{"compound": "ordered Sn0.1Ge0.3Si0.6", "space_group": "Imm2", "method": "r²SCAN", "lowest zone-center optical phonon frequency (negative if imaginary) [1/cm]": 59.53}
{"compound": "AlB2-type VB2", "space_group": "P6/mmm", "system": "+1.5% uniaxial strain along [0001]", "method": "LDA", "lowest zone-center optical phonon frequency (negative if imaginary) [1/cm]": 486.3}